Simulation summary

An O atom (bonded to 2 In and 1 Zn; 2.75 Å from the defect) at interstitial H (charge -1; as H on metal; nearest metals Zn at 1.7 Å, In at 2.1 Å, In at 2.2 Å, In at 3.0 Å and In at 3.0 Å) in amorphous ternary oxide containing indium and zinc in a mole ratio of 2 to 1 was studied in DFT (r2SCAN) (remark: not checked against measurements; a learned potential made the glass; usually not the lowest form at this charge; without the cell's charged background, about 0.2 eV higher per unit of positive charge; with the core hole its sign may differ), where its initial-state contribution to the O 1s binding energy shift from the average over O atoms in the defect-free film equals -0.30 eV and its O 1s binding energy shift in the initial-state approximation, relative to the same atom without the defect equals -0.13 eV.